DFT results

A sheet of ScInS3 [P21/m] (1 layer) was studied in r2SCAN+rVV10, where its hole conductivity effective mass (directional harmonic mean) equals 0.457 m_0.

Within AM05, a substitutional phosphorus impurity at the nitrogen site in barium gold nitride Ba8AuN2 [P-1] (1 in 6) (remark: doubtful: it includes the strain energy of another functional's geometry) is found to have a substitution energy E$_{sub}$ of -0.2 eV.